First-principles data

crystal; symmetry; system; method; remark; computed band-gap energy [eV]
Ga4TeSe3; P2/m; +3% biaxial strain in the (001) plane; PBE+D3; doubtful: the gap is so narrow that the bands may be crossed or inverted; 0.14
Ta2SSe3; R3m; +1.5% biaxial strain in the (0001) plane; PBE+D3(BJ); -; 0.00